At the DFT (PBEsol) level, Pd_5 cluster on β-Si3N4(10-10) with 4.5 NH2 and 4.5 NH groups per nm² (lowest form found, unreacted with the surface) (remark: the same calculation in r2SCAN+rVV10 missed its lab check) shows an energy per atom relative to the bulk metal of 1.63 eV, a binding energy per atom against free atoms (positive if bound) of 2.81 eV and an energy to split into adsorbed clusters of 3 and 2 atoms of 2.27 eV.